Compound  Space group  System  Method  Cleavage energy [J/m2]
HfVSe4  P2/m  sheet, 2 layers  PBE+D3(BJ)  0.54